{"compound": "Zr-for-Ti substitution in amorphous Ti₄₂C₁₇N₄₁", "system": "site average", "method": "r²SCAN", "remark": "not checked against measurements; a learned potential made the glass", "substitution energy (against bulk Zr and bulk Ti) [eV]": 0.30}
{"compound": "Cu-for-Ta substitution in amorphous Ta₄₀W₃₅Si₂₅", "system": "site average", "method": "RPBE on r²SCAN geometries", "remark": "not checked against measurements; a learned potential made the glass; only 2 sites gave a value", "substitution energy (against bulk Cu and bulk Ta) [eV]": 0.94}
{"compound": "Mg in place of one Ir atom 0.3 Å below the Al/Ir-terminated IrAl(110) surface", "method": "RPBE on rescaled rev-vdW-DF2 geometries", "remark": "the same calculation in rev-vdW-DF2 missed its lab check on pure metals", "substitution energy (Mg taken from solid Mg, Ir returned to solid Ir) [eV]": 0.34, "segregation energy (from the like site 4.4 Å deep, negative if this site is favored) [eV]": -1.52}
{"compound": "Mo-for-Ti substitution in amorphous TiB₂", "system": "site average", "method": "RPBE on r²SCAN geometries", "remark": "not checked against measurements; a learned potential made the glass", "substitution energy (against bulk Mo and bulk Ti) [eV]": 0.92}
{"compound": "Ag in place of one Mo atom 5.0 Å below the Si-terminated tetragonal MoSi2(112) surface", "method": "r²SCAN+rVV10 on rescaled rev-vdW-DF2 geometries", "remark": "the same calculation in rev-vdW-DF2 missed its lab check on pure metals", "substitution energy (Ag taken from solid Ag, Mo returned to solid Mo) [eV]": 4.13}
{"compound": "N in place of one Ru atom 0.3 Å below the Ru(10-11) surface", "system": "N relaxes off the site", "method": "BEEF-vdW on rescaled rev-vdW-DF2 geometries", "remark": "the same calculation in rev-vdW-DF2 missed its lab check on pure metals", "substitution energy (N taken from gaseous NH3 minus 3/2 H2, Ru returned to solid Ru) [eV]": 1.28, "segregation energy (from the like site 4.4 Å deep, negative if this site is favored) [eV]": -2.89}
{"compound": "Al/Ni-terminated NiAl(110) with one Ni atom 2.1 Å below the surface replaced by Zn", "method": "rev-vdW-DF2", "remark": "this method missed its lab check on pure metals", "substitution energy (Zn taken from solid Zn, Ni returned to ferromagnetic solid Ni) [eV]": 1.27, "segregation energy (from the like site 4.2 Å deep, negative if this site is favored) [eV]": -0.26}
{"compound": "Al in place of one Ni atom in the top plane of the ferromagnetic Ni(100) surface", "method": "r²SCAN+rVV10 on rescaled rev-vdW-DF2 geometries", "remark": "the same calculation in rev-vdW-DF2 missed its lab check on pure metals", "substitution energy (Al taken from solid Al, Ni returned to ferromagnetic solid Ni) [eV]": -1.73, "segregation energy (from the like site 5.2 Å deep, negative if this site is favored) [eV]": -0.25}
{"compound": "Ru in place of one Rh atom 4.3 Å below the Rh(111) surface", "method": "rev-vdW-DF2", "remark": "this method missed its lab check on pure metals", "substitution energy (Ru taken from solid Ru, Rh returned to solid Rh) [eV]": 0.02}
{"compound": "single Ge-for-Si substitution in the terminating Si plane of TaSi₂(10-12)", "method": "rev-vdW-DF2", "remark": "this method missed its lab check on pure metals", "substitution energy (Ge taken from solid Ge, Si returned to solid Si) [eV]": -0.17, "segregation energy (from the like site 4.2 Å deep, negative if this site is favored) [eV]": -0.63}
{"compound": "I in place of one Ta atom 4.6 Å below the Ta(110) surface", "method": "rev-vdW-DF2", "remark": "this method missed its lab check on pure metals", "substitution energy (I taken from gaseous HI minus ½ H2, Ta returned to solid Ta) [eV]": 1.66}
{"compound": "Sb in place of one Al atom 1.1 Å below the Al-terminated Al3Ti(110) surface", "method": "rev-vdW-DF2", "remark": "this method missed its lab check on pure metals", "substitution energy (Sb taken from gaseous SbH3 minus 3/2 H2, Al returned to solid Al) [eV]": -1.52, "segregation energy (from the like site 4.0 Å deep, negative if this site is favored) [eV]": -0.58}
{"compound": "Pt_Ni in δ-Ni₂Si(100) (Ni-terminated, 3.8 Å below the surface)", "system": "b < a < c setting", "method": "RPBE on rescaled rev-vdW-DF2 geometries", "remark": "the same calculation in rev-vdW-DF2 missed its lab check on pure metals; the clean slab may be magnetic", "substitution energy (Pt taken from solid Pt, Ni returned to ferromagnetic solid Ni) [eV]": -0.03}
{"compound": "single N-for-Ti substitution 4.5 Å deep in the Si-terminated C49-TiSi₂(021) slab", "system": "axes a < c < b, N relaxes off the site", "method": "r²SCAN+rVV10 on rescaled rev-vdW-DF2 geometries", "remark": "the same calculation in rev-vdW-DF2 missed its lab check on pure metals; the real surface would probably be partly covered by its own adatoms", "substitution energy (N taken from gaseous NH3 minus 3/2 H2, Ti returned to solid Ti) [eV]": 4.00}
{"compound": "single substitutional W impurity in the surface plane of Cu(111)", "method": "BEEF-vdW on rescaled rev-vdW-DF2 geometries", "remark": "the same calculation in rev-vdW-DF2 missed its lab check on pure metals", "substitution energy (W taken from solid W, Cu returned to solid Cu) [eV]": 2.93, "segregation energy (from the like site 4.1 Å deep, negative if this site is favored) [eV]": 0.69}
{"compound": "Cl in place of one Ti atom 2.2 Å below the TiN(100) surface", "system": "Cl shifts off the site during geometry optimization", "method": "RPBE on rescaled rev-vdW-DF2 geometries", "remark": "the same calculation in rev-vdW-DF2 missed its lab check on pure metals; metastable, as the impurity lies over 1 eV lower away from the site", "substitution energy (Cl taken from gaseous HCl minus ½ H2, Ti returned to solid Ti) [eV]": 9.54}
{"compound": "Zn-for-W substitution in amorphous W₂N", "system": "site average", "method": "PBEsol on r²SCAN geometries", "remark": "not checked against measurements; a learned potential made the glass", "substitution energy (against bulk Zn and bulk W) [eV]": 0.26}
{"compound": "Sb in place of one Si atom in the top plane of the Si-terminated PtSi(011) surface", "system": "axes b < a < c", "method": "BEEF-vdW on rescaled rev-vdW-DF2 geometries", "remark": "the same calculation in rev-vdW-DF2 missed its lab check on pure metals", "substitution energy (Sb taken from gaseous SbH3 minus 3/2 H2, Si returned to solid Si) [eV]": -1.98, "segregation energy (from the like site 5.1 Å deep, negative if this site is favored) [eV]": -2.12}
{"compound": "N in place of one Al atom in the top plane of the Al-terminated RuAl(100) surface", "system": "N relaxes off the site", "method": "rev-vdW-DF2", "remark": "this method missed its lab check on pure metals", "substitution energy (N taken from gaseous NH3 minus 3/2 H2, Al returned to solid Al) [eV]": 2.62, "segregation energy (from the like site 5.8 Å deep, negative if this site is favored) [eV]": -1.93}
{"compound": "one Zr atom filling a single Co vacancy 0.7 Å beneath the Si-terminated (111) facet of CoSi₂", "method": "r²SCAN+rVV10 on rescaled rev-vdW-DF2 geometries", "remark": "the same calculation in rev-vdW-DF2 missed its lab check on pure metals; the thin clean slab is slightly more stable with its upper planes slid", "substitution energy (Zr taken from solid Zr, Co returned to ferromagnetic solid Co) [eV]": 0.69}
{"compound": "Sb in place of one Co atom 4.1 Å below the Al/Co-terminated CoAl(110) surface", "method": "rev-vdW-DF2", "remark": "this method missed its lab check on pure metals", "substitution energy (Sb taken from gaseous SbH3 minus 3/2 H2, Co returned to ferromagnetic solid Co) [eV]": 3.09}
{"compound": "substitutional Ga at the Cu site 1.0 Å below the Al-terminated θ-CuAl₂(001) surface", "method": "rev-vdW-DF2", "remark": "this method missed its lab check on pure metals", "substitution energy (Ga taken from gaseous GaH3 minus 3/2 H2, Cu returned to solid Cu) [eV]": -1.02, "segregation energy (from the like site 3.5 Å deep, negative if this site is favored) [eV]": -0.34}
{"compound": "substitutional aluminum impurity on a host site 2.3 Å below the stepped (321) face of molybdenum", "method": "rev-vdW-DF2", "remark": "this method missed its lab check on pure metals", "substitution energy (Al taken from solid Al, Mo returned to solid Mo) [eV]": -0.45, "segregation energy (from the like site 4.0 Å deep, negative if this site is favored) [eV]": 0.04}
{"compound": "In in place of one Si atom 1.4 Å below the Si-terminated NiSi2(111) surface", "method": "BEEF-vdW on rescaled rev-vdW-DF2 geometries", "remark": "the same calculation in rev-vdW-DF2 missed its lab check on pure metals; metastable, as the impurity lies lower away from the site", "substitution energy (In taken from gaseous InH3 minus 3/2 H2, Si returned to solid Si) [eV]": -0.66, "segregation energy (from the like site 4.6 Å deep, negative if this site is favored) [eV]": 0.39}
{"compound": "single O-for-Ni substitution 5.0 Å under the mixed Ni–Si termination of NiSi(010)", "system": "b < a < c setting, O relaxes off-site", "method": "RPBE on rescaled rev-vdW-DF2 geometries", "remark": "the same calculation in rev-vdW-DF2 missed its lab check on pure metals", "substitution energy (O taken from gaseous H2O minus H2, Ni returned to ferromagnetic solid Ni) [eV]": 2.68}
{"compound": "Re-for-W substitution in amorphous WN", "system": "site average", "method": "r²SCAN", "remark": "not checked against measurements; a learned potential made the glass", "substitution energy (against bulk Re and bulk W) [eV]": 0.80}
{"compound": "one W atom filling a single Ta vacancy 1.3 Å beneath the Al-terminated (110) facet of Al₃Ta", "method": "r²SCAN+rVV10 on rescaled rev-vdW-DF2 geometries", "remark": "the same calculation in rev-vdW-DF2 missed its lab check on pure metals", "substitution energy (W taken from solid W, Ta returned to solid Ta) [eV]": 0.74, "segregation energy (from the like site 4.0 Å deep, negative if this site is favored) [eV]": 0.09}
{"compound": "Ti-for-Ta substitution in amorphous Ta₅₀N₃₂O₁₈", "system": "site average", "method": "RPBE on r²SCAN geometries", "remark": "not checked against measurements; a learned potential made the glass", "substitution energy (against bulk Ti and bulk Ta) [eV]": -1.15}
{"compound": "one Ag atom filling a single Nb vacancy 4.1 Å beneath the Si-terminated (10-12) facet of NbSi₂", "method": "rev-vdW-DF2", "remark": "this method missed its lab check on pure metals", "substitution energy (Ag taken from solid Ag, Nb returned to solid Nb) [eV]": 3.50}
{"compound": "Sb in place of one Co atom 1.9 Å below the ferromagnetic Co(0001) surface", "method": "r²SCAN+rVV10 on rescaled rev-vdW-DF2 geometries", "remark": "the same calculation in rev-vdW-DF2 missed its lab check on pure metals", "substitution energy (Sb taken from gaseous SbH3 minus 3/2 H2, Co returned to ferromagnetic solid Co) [eV]": -0.14, "segregation energy (from the like site 4.0 Å deep, negative if this site is favored) [eV]": 0.27}
{"compound": "one F atom filling a single Si vacancy 5.4 Å beneath the Sc-terminated (010) facet of ScSi", "system": "axes c < a < b, F relaxes off the site", "method": "RPBE on rescaled rev-vdW-DF2 geometries", "remark": "the same calculation in rev-vdW-DF2 missed its lab check on pure metals", "substitution energy (F taken from gaseous HF minus ½ H2, Si returned to solid Si) [eV]": 0.58}
{"compound": "Al in place of one Ir atom in the top plane of the stepped Ir(211) surface", "method": "r²SCAN+rVV10 on rescaled rev-vdW-DF2 geometries", "remark": "the same calculation in rev-vdW-DF2 missed its lab check on pure metals", "substitution energy (Al taken from solid Al, Ir returned to solid Ir) [eV]": -2.36, "segregation energy (from the like site 4.6 Å deep, negative if this site is favored) [eV]": -0.92}